Computed values

An O atom (bonded to 2 In and 1 Ga; 2.92 Å from the defect) at interstitial H (charge -1; as H on metal; nearest metals Ga at 1.6 Å, Zn at 2.0 Å, Ga at 2.7 Å, Ga at 2.8 Å and Zn at 3.0 Å) in a-InGaZnO4 model prepared by cooling at 3 K/ps was studied in r2SCAN (remark: such values missed their lab check; a learned potential made the glass; usually not the lowest form at this charge), where its quadrupole coupling C_Q of ¹⁷O equals 5.28 MHz and its field-gradient asymmetry η equals 0.32.
Within r2SCAN, an O atom (bonded to 2 Ga and 1 Zn; 3.22 Å from the defect) at interstitial H (charge +1; as a hydroxyl; nearest metals Zn at 2.3 Å, Zn at 2.4 Å, Zn at 2.5 Å, Zn at 2.8 Å and Zn at 3.2 Å) in amorphous Ga-Zn oxide (Ga:Zn = 1:1) (remark: such values missed their lab check; a learned potential made the glass) is found to have a quadrupole coupling C_Q of ¹⁷O of 4.46 MHz and a field-gradient asymmetry η of 0.41.
Within HSE06 on r2SCAN geometries, an O atom (bonded to 3 Ga; 3.62 Å from the defect) (the lower in coupling of 2 such) at interstitial H (charge -1; as a hydroxyl; nearest metals Ga at 2.4 Å, Ga at 2.7 Å, Ga at 2.8 Å, Ga at 2.9 Å and Ga at 3.1 Å) in amorphous Ga2O3 (a-Ga2O3) (remark: such values missed their lab check; a learned potential made the glass; metals trap two of the electrons, and in HSE06 such forms are almost never as stable as charge +1) is found to have a quadrupole coupling C_Q of ¹⁷O of 4.05 MHz.
Within r2SCAN, an O atom (bonded to 1 In, 1 Ga and 2 Zn at 2.01 to 2.29 Å) in amorphous phase of In-Ga-Zn-O with 3:1:2 cation stoichiometry (no defects, quench #1) (remark: such values missed their lab check; a learned potential made the glass) is found to have a quadrupole coupling C_Q of ¹⁷O of 2.04 MHz and a field-gradient asymmetry η of 0.28.
Within r2SCAN, an O atom (bonded to 2 In and 1 Zn; 2.40 Å from the defect) at interstitial H (charge -1; as H on metal; nearest metals In at 1.9 Å, In at 2.2 Å, In at 2.5 Å, In at 2.6 Å and Zn at 3.2 Å) in amorphous phase of In-Ga-Zn-O with 4:1:1 cation stoichiometry (remark: such values missed their lab check; a learned potential made the glass; usually not the lowest form at this charge; includes a lasting rearrangement of the glass) is found to have a quadrupole coupling C_Q of ¹⁷O of 3.84 MHz and a field-gradient asymmetry η of 0.21.